Calculated properties

Cr3MgN4 in Cmmm; r2SCAN; incompressibility 250 GPa
B2HNd2Ni8 in Cmm2; r2SCAN; mass density 8.41 g/cc; electronic DOS g(E_F) 0.434 per eV per atom